Calculated properties

We ran optB86b-vdW on r2SCAN geometries on solute Cr atoms in CuAl2 (space group I4/mcm) (chemical potentials bounded by the elemental phases or spontaneous vacancy formation, competing compounds not considered) (remark: the same calculation in r2SCAN missed its lab check; this route is in doubt) and found that its equilibrium activation energy of diffusion by Al vacancies, from its most stable site (Cu-rich) is 1.74 eV and its equilibrium activation energy of diffusion by Al vacancies, from its most stable site (Al-rich) is 2.48 eV. We ran optB86b-vdW on r2SCAN geometries on solute Pd atoms in TiAl3 (space group I4/mmm) (chemical potentials bounded by the elemental phases or spontaneous vacancy formation, competing compounds not considered) (remark: the same calculation in r2SCAN missed its lab check; this route is in doubt) and found that its equilibrium activation energy of diffusion by Al vacancies, from its most stable site (Ti-rich) is 2.82 eV and its equilibrium activation energy of diffusion by Al vacancies, from its most stable site (Al-rich) is 4.44 eV. When solute Pd atoms in Al3Sc (space group Pm-3m) (chemical potentials bounded by the elemental phases or spontaneous vacancy formation, competing compounds not considered) is calculated with DFT (r2SCAN) (remark: this method missed its lab check), the equilibrium activation energy of diffusion by Al vacancies, from its most stable site (Al-rich) is 2.91 eV and the equilibrium activation energy of diffusion by Al vacancies, from its most stable site (Sc-rich) is 2.26 eV.